tin niobate (R3, #146)
functional: PBEsol
remark: doubtful
hole effective mass mh* harmonically averaged over directions: 3.225 m₀

VF2 (P42/mnm)
functional: PBE
hole effective mass mh* harmonically averaged over directions: 3.383 m₀
maximum spin magnetic moment on a single atom: 2.699 Bohr magnetons

cadmium metastannate (R32, #155), +3% biaxial strain in the (0001) plane
functional: r2SCAN
remark: doubtful
hole effective mass mh* harmonically averaged over directions: 1.526 m₀

Sc3In3AlN7 (Cm, #8), +3% biaxial strain in the (001) plane, other dimensions held
functional: r2SCAN
hole effective mass mh* harmonically averaged over directions: 0.822 m₀
E_strain: 29.14 meV per atom
mean in-plane stress σ∥ (positive = tensile): 12.92 GPa

Ga3AlN4 (R3m, #160)
functional: PBE
hole effective mass mh* harmonically averaged over directions: 0.427 m₀

In3Ga3AlP7 (R3m)
functional: PBE
hole effective mass mh* harmonically averaged over directions: 0.190 m₀

MoSeTe, sheet, +0.75% uniaxial strain in its plane, at right angles to a shortest lattice vector
functional: PBE
hole effective mass mh* harmonically averaged over directions: 0.804 m₀
E_strain: 0.480 meV per atom
uniaxial stress as force per unit width (positive for tension): 0.667 N/m

alpha-lithia, at 4.5 GPa
functional: r2SCAN
remark: doubtful
hole effective mass mh* harmonically averaged over directions: 1.414 m₀

InGaS2, sheet
functional: RPBE
hole effective mass mh* harmonically averaged over directions: 2.864 m₀

NaAgGa2S4 (C2/m, #12), at 1 GPa
functional: PBEsol
hole effective mass mh* harmonically averaged over directions: 0.668 m₀

vacancy-ordered double perovskite caesium hexachloroplatinate (Fm-3m, #225), +1.5% biaxial strain in the (001) plane, other dimensions held
functional: GLLB-SC
remark: doubtful
hole effective mass mh* harmonically averaged over directions: 4.727 m₀

SrPbZrTiO6 (Pmm2, #25)
functional: SCAN
hole effective mass mh* harmonically averaged over directions: 0.581 m₀

SrPbTi2O6 (Imm2, #44), +1.5% uniaxial strain along [001]
functional: PBE+U
hole effective mass mh* harmonically averaged over directions: 1.183 m₀

cadmium(II) telluride
functional: PBE
hole effective mass mh* harmonically averaged over directions: 0.139 m₀
VRH shear modulus G: 13.81 GPa
isotropic Young's modulus in the Voigt–Reuss–Hill (VRH) scheme: 36.73 GPa
elastic stiffness constant C11: 47.13 GPa
elastic stiffness constant C12: 30.23 GPa
measured: hole mass 0.75 m_e (zincblende), shear modulus 14.2 GPa, Young's modulus 35.9 GPa (ceramic, 298 K, hot pressed), C11 53.51 GPa (zincblende, 298 K), C12 38.3 GPa (cubic, single crystal, 77 K, ultrasonic or resonance frequency)

MgZn2S2Se (Imm2, #44), on the lattice of CdZn2S2Se
functional: PBEsol
hole effective mass mh* harmonically averaged over directions: 0.415 m₀

4H-elemental silicon (P6_3/mmc, #194)
functional: PBEsol
hole effective mass mh* harmonically averaged over directions: 0.285 m₀
measured: Si (phase not stated): hole mass 0.16 m_e (smallest effective mass)

NaBiHf2O6 (R3, #146)
functional: r²SCAN+rVV10
hole effective mass mh* harmonically averaged over directions: 2.848 m₀

HfZrO4 (Cmmm), +1.5% biaxial strain in the (001) plane
functional: PBE
hole effective mass mh* harmonically averaged over directions: 2.232 m₀
E_strain: 5.653 meV per atom
mean in-plane stress σ∥ (positive = tensile): 4.880 GPa

WMoS2Se2 (P-3m1, #164), +1% uniaxial strain along [1-100], other dimensions held
functional: PBEsol
hole effective mass mh* harmonically averaged over directions: 1.039 m₀

LiAg3H4F8 (R-3m, #166), at 1.5 GPa
functional: PBEsol
remark: doubtful
hole effective mass mh* harmonically averaged over directions: 7.725 m₀

Sb2S3, sheet, +2.4% biaxial strain in its plane
functional: revPBE+D3(BJ)
remark: doubtful
hole effective mass mh* harmonically averaged over directions: 0.535 m₀

SnSiO4 (Pmn2_1, #31), -1% biaxial strain in the (001) plane
functional: PBE+D3
hole effective mass mh* harmonically averaged over directions: 1.569 m₀

magnesium orthogermanate (P-3m1, #164), +1% biaxial strain in the (0001) plane
functional: r2SCAN
hole effective mass mh* harmonically averaged over directions: 4.221 m₀

ScTaO4 (P-4m2)
functional: r2SCAN
hole effective mass mh* harmonically averaged over directions: 1.287 m₀

monoclinic soda ash, +3% uniaxial strain along [001]
functional: PBE+D3
hole effective mass mh* harmonically averaged over directions: 2.829 m₀
E_strain: 1.573 meV per atom
uniaxial normal stress (compression negative): 1.424 GPa

Ba2SrTi3O9 (Pm, #6)
functional: PBEsol
remark: doubtful
hole effective mass mh* harmonically averaged over directions: 1.176 m₀

HfO2 (Pbcn)
functional: LDA
remark: doubtful
hole effective mass mh* harmonically averaged over directions: 1.842 m₀

MgAgPO4 (Cmcm, #63)
functional: PBEsol
remark: doubtful
hole effective mass mh* harmonically averaged over directions: 1.991 m₀

Ba2H3NO6 (P-62m, #189), +2% uniaxial strain along [0001], other dimensions held
functional: PBEsol
hole effective mass mh* harmonically averaged over directions: 1.346 m₀
E_strain: 1.009 meV per atom
uniaxial normal stress (compression negative): 1.770 GPa

Li2SrGeS4 (I-42m, #121), -0.8% biaxial strain in the (001) plane
functional: LDA
hole effective mass mh* harmonically averaged over directions: 0.741 m₀
E_strain: 0.856 meV per atom
mean in-plane stress σ∥ (positive = tensile): -0.799 GPa

gallium(III) phosphide (R-3m, #166), at 8 GPa
functional: PBE
hole effective mass mh* harmonically averaged over directions: 0.251 m₀
measured: GaP (sphalerite, F-43m) at ambient pressure: hole mass 0.67 m_e

WO2Cl2 (Pmc21), -1% uniaxial strain along [100]
functional: rev-vdW-DF2
remark: doubtful
hole effective mass mh* harmonically averaged over directions: 1.694 m₀